Calculated properties

## low-density amorphous InGaZnO4 (4.75 g/cm³), O atom (bonded to 1 In, 1 Ga and 2 Zn; 2.87 Å from the defect) at an O vacancy (charge 0; the missing O was bonded to 1 In, 2 Ga and 1 Zn; nearest metals Ga at 1.6 Å, In at 2.1 Å, Ga at 2.2 Å, Zn at 2.5 Å and Ga at 2.9 Å)
r2SCAN results
remark: such values missed their lab check; a learned potential made the glass
oxygen-17 quadrupolar coupling C_Q: 2.67 MHz
EFG asymmetry parameter η: 0.47